First-principles data

Within transition-state theory on r2SCAN+rVV10, the reaction O-H* + MoO2Br2 → O-MoO2Br* + HBr on a-SiO₂ with a surface OH coverage of 4.1 per nm² (1.45 nm² supercell, gas pressure 10 Pa) (remark: this method missed its lab check on sticking probabilities; one patch of a glass that a learned potential made; the slab has a lower form) is found to have a Arrhenius activation energy of the reaction from the adsorbed state (250 °C) of 0.72 eV, a log10 of the prefactor of the reaction from the adsorbed state in s⁻¹ (250 °C) of 12.6, a log10 of the rate constant of the reaction from the adsorbed state in s⁻¹ (250 °C) of 5.7, a log10 of the reverse rate constant in s⁻¹ (250 °C) of 10.1 and a log10 of the reaction probability per collision (250 °C) of -4.6.